DFT results

We ran r2SCAN ΔSCF on r2SCAN+rVV10 geometries on a surface Ti atom (bonded to 5 N, and to Cl of the adsorbate; 0.1 Å above the adsorbate-free surface's top heavy atom) beside the adsorbed product of the step TiCl4 → TiCl3* + Cl* on clean (100)-oriented TiN surface (coverage 0.86 per nm²) (remark: its lab check passed, but had no case like this; not fully relaxed in its magnetic state; the product may have lower forms) and found that its Ti 2p3/2 binding energy shift relative to the substrate peak is 0.59 eV, its initial-state Ti 2p3/2 chemical shift referenced to the substrate signal is 0.62 eV and its final-state contribution to the Ti 2p3/2 core-level shift relative to the substrate peak is -0.03 eV. We ran PBEsol ΔSCF on r2SCAN+rVV10 geometries on a surface Ti atom (bonded to 8 Si, and to F of the adsorbate; 0.2 Å above the adsorbate-free surface's top heavy atom) beside reacted CF (split into C (on Si and Ti) and F (on Ti)) on clean C54-TiSi2(001) (coverage 0.64 per nm²) (remark: its lab check passed, but had no case like this; the thin slab distorts; the surface is metastable, as it has a lower form; other products may be lower) and found that its Ti 2p3/2 binding energy shift relative to the substrate peak is 1.06 eV. We ran r2SCAN ΔSCF on r2SCAN+rVV10 geometries on a surface Ti atom (bonded to 5 O, and to N of the adsorbate; 1.6 Å below the adsorbate-free surface's top heavy atom) beside intact adsorbed trisilylamine on anatase TiO2(001) hydroxylated to 4.7 terminal OH groups/nm² (coverage 0.78 per nm²) (remark: its lab check passed, but had no case like this; the real surface's full reconstruction is left out; less sure for a transition metal in a compound) and found that its Ti 2p3/2 binding energy shift relative to the substrate peak is -0.10 eV, its initial-state Ti 2p3/2 chemical shift referenced to the substrate signal is -0.14 eV and its final-state contribution to the Ti 2p3/2 core-level shift relative to the substrate peak is 0.04 eV.